Task: estimate the PET-MAD, by classical dynamics result for triclinic LiAu₁₄Zn₁₀In₃ (#1) (temperature: 600).
Answer: mean linear thermal expansion from 300 K to 600 K in dynamics under a universal potential 33.6 10⁻⁶/K